Simulation summary

With LAK, we obtain for CaClO6Rh (P312) a formation energy from the elements of -0.82 eV/atom.
With r2SCAN meta-GGA, we obtain for AlLa2O6Y (R-3) a formation energy from the elements of -3.62 eV/atom.
With DFT-LDA, we obtain for NScSnTi (P-6m2) (remark: doubtful: it includes the strain energy of another functional's geometry) a formation energy from the elements of -1.45 eV/atom.
Calculations on Al2InNi3 (R-3m) with GGA-PBEsol yield a formation energy from the elements of -0.13 eV/atom.
With SG4, we obtain for Hf8Pd (I4/mmm) a formation energy from the elements of -0.05 eV/atom.
Calculations on Rb3SeF (Pm-3m) with r2SCAN meta-GGA yield a formation energy from the elements of -1.91 eV/atom.
With r2SCAN meta-GGA, we obtain for AsCuMg (P6_3mc) a formation energy from the elements of -0.40 eV/atom.
With r2SCAN+SOC, we obtain for ordered Sc4ZrZn0.5Hg0.5 (I4/mmm) a formation energy from the elements of -0.14 eV/atom.
With GGA-PBEsol, we obtain for CuLi2P (F-43m) a formation energy from the elements of -0.52 eV/atom.
Calculations on Sc2InN3 (P-3m1) with r2SCAN+rVV10 (remark: doubtful: it includes the strain energy of another functional's geometry) yield a formation energy from the elements of -1.52 eV/atom.
With TM, we obtain for Mo3Ni2 (C2/m) (remark: doubtful: it includes the strain energy of another functional's geometry) a formation energy from the elements of 0.00 eV/atom.
Calculations on AgBGeO4 (I-4) with RPA@r2SCAN yield a formation energy from the elements of -1.74 eV/atom.
Calculations on HfMoB4 (Immm) with BEEF-vdW yield a formation energy from the elements of -0.68 eV/atom.
With optB88-vdW, we obtain for ordered K0.5Na0.5O3At (R3) (remark: doubtful: it includes the strain energy of another functional's geometry) a formation energy from the elements of -1.18 eV/atom.
With PET-OMat-S (machine-learned potential), we obtain for Ta3In (Cmmm) a formation energy from the elements of 0.09 eV/atom.
Calculations on AsCu4 (I4/m) with PBEsol+D3(BJ) (remark: doubtful: it includes the strain energy of another functional's geometry) yield a formation energy from the elements of 0.02 eV/atom.
With HSE06 hybrid DFT, we obtain for Mo5Pt2Ti (P-4m2) (remark: doubtful: it includes the strain energy of another functional's geometry) a formation energy from the elements of -0.22 eV/atom.
Calculations on MgYScHfO6 (R3) with vdW-DF2 yield a formation energy from the elements of -3.75 eV/atom.
Calculations on Ge4VW (C2/m) with HSE06 hybrid DFT yield a formation energy from the elements of -0.05 eV/atom.
With OFR2, we obtain for Ta3HfV2C6 (P4mm) a formation energy from the elements of -0.69 eV/atom.
With GGA-PBEsol, we obtain for CdZn2Se2Te (P3m1) a formation energy from the elements of -0.49 eV/atom.
Calculations on VNb2 (P-3m1) with PET-OMat-S (machine-learned potential) yield a formation energy from the elements of 0.07 eV/atom.
With GGA-PBEsol, we obtain for CuNb2Ru (Cmmm) a formation energy from the elements of -0.05 eV/atom.
Calculations on Ba2SrSnO (P4/mmm) with SCAN+rVV10 yield a formation energy from the elements of -1.66 eV/atom.
With r2SCAN meta-GGA, we obtain for ordered In0.125Ga0.875P (R3m) a formation energy from the elements of -0.49 eV/atom.
With r2SCAN+rVV10, we obtain for IrMn3Rh2Sn3Ti3 (Imm2) a formation energy from the elements of -0.45 eV/atom.
With r2SCAN+SOC, we obtain for Br2Cl3IRb2S (Fmm2) (remark: doubtful: it includes the strain energy of another functional's geometry) a formation energy from the elements of -1.07 eV/atom.
Calculations on stannite Ag2CdGeSe4 (I-42m) with GGA-PBEsol yield a formation energy from the elements of -0.26 eV/atom.
With r2SCAN meta-GGA, we obtain for Cl6In2NaY (R3) a formation energy from the elements of -1.87 eV/atom.
With SG4, we obtain for CN2Ta2V (Cm) a formation energy from the elements of -0.93 eV/atom.
With r2SCAN meta-GGA, we obtain for B4Co4MnNi3 (Amm2) a formation energy from the elements of -0.26 eV/atom.
Calculations on Ag3Ba2Ga (Pmm2) with r2SCAN+SOC yield a formation energy from the elements of -0.32 eV/atom.